Simulation summary

| Formula | Space group | Case | Functional | Result |
|---|---|---|---|---|
| Zr5Ga2C3 | R-3m | - | DFT-r2SCAN | energy of formation -0.88 eV per atom |
| HgGa₄As₄S | Cm | - | DFT-r2SCAN | net moment 0.00 μB per atom |
| Cu₂AlBSe₄ | I4̄ | - | DFT-r2SCAN | volume 19.2 Å³ per atom |
| In₃Te₂Se₂ | C2/m | - | r²SCAN+rVV10, from the optical spectrum | plasma energy of the free electrons 3.47 eV |
| ZnAlSbTe | R3m | - | DFT-r2SCAN | theoretical band gap 1.62 eV |
| Sr2AlH7 | C2/c | - | DFT-HSE06 | net moment 0.00 μB per atom |
| SmMoO₄Cl | C2/m | - | DFT-r2SCAN | energy of formation -2.74 eV per atom |
| GaGeSe | R-3m | - | HSE06 with spin-orbit coupling where it matters, at 300 K | density-of-states mass of the holes in HSE06 0.54 mₑ |
| spinel CdRh₂O₄ | - | - | r²SCANh | theoretical band gap 2.28 eV |
| BaNb₄O₆ | P4/mmm | - | isotropic Eliashberg theory in r²SCAN | superconducting temperature by isotropic Eliashberg theory in r2SCAN, with any correction for spin-orbit coupling 0.0 K |
| Ca₂AsCl | R3̄m | - | DFT-HSE06 | theoretical least direct gap 2.13 eV |
| BaHfN₂ | P4/nmm | - | DFT-HSE06 | lattice thermal conductivity in its best direction at 300 K by the Boltzmann equation in HSE06 7.16 W/(m K); rise in the lattice thermal conductivity in HSE06 at 300 K with one isotope of each element 0.41 % |
| ZrCuSiAs-type LaZnAsO | P4/nmm | - | DFT-r2SCAN | lattice thermal conductivity along a at 300 K by the Boltzmann equation in r2SCAN 7.67 W/(m K); lattice thermal conductivity along b at 300 K by the Boltzmann equation in r2SCAN 7.67 W/(m K); lattice thermal conductivity along c at 300 K by the Boltzmann equation in r2SCAN 3.16 W/(m K); free path beyond which half of the heat is carried at 300 K by the Boltzmann equation in r2SCAN 22.1 nm; mean lattice thermal conductivity with one isotope of each element at 300 K by the Boltzmann equation in r2SCAN 6.22 W/(m K); share of the heat-carrying phonons' scattering that is by four-phonon collisions at 300 K by the Boltzmann equation in r2SCAN 6.8 % |
| tetragonal CaTiO₃ | I4/mcm | (112)-oriented surface | DFT-r2SCAN | surface energy 1.19 J/m² |
| MnVO₄ | Cmcm | temperature: 300 | Boltzmann equation in the hybrid HSE06 | mean width of the phonons, as a share of their frequency, in HSE06 at 300 K 1.9 %; share of the lattice thermal conductivity that is tunnelling between modes at 300 K by the Boltzmann equation in HSE06 3.85 % |
| Ca₃Ga₂Ge₄O₁₄ | C2 | - | DFT-r2SCAN | shear modulus 43 GPa; Young's modulus 115 GPa |